DFT results

DFT-HSE06 run on FeMoO4 (P-43m) finished: formation energy per atom = -1.79 eV/atom [observed: FeMoO4 (phase not stated): formation enthalpy -255.3 kcal/mol (298 K)]